Calculated properties

We ran DFT (r2SCAN) on the Ir interstitial in low quartz (silica) (charge -1, atom: Si with 4 O at 1.66 to 1.77 Å and 1 Ir at 2.28 Å, 2.3 Å from the defect) and found that its Bader charge of Si (ground state) is 3.08 e and its change in the Bader charge of Si (from the perfect crystal) is -0.15 e.

We ran r2SCAN on r2SCAN+rVV10 geometries on a surface Si atom (bonded to 3 Si, and to Si of the adsorbate; 0.2 Å below the adsorbate-free surface's top heavy atom) beside reacted SiMe3F (split into C3H9Si (on Si) and F (on Si)) on bare Si(100), with buckled dimers (p(2×2)) (coverage 0.85 per nm²) (remark: other products may be lower) and found that its Bader charge of Si (ground state) is -0.13 e and its Bader charge of Si (with the core hole, counting its charge) is -1.47 e.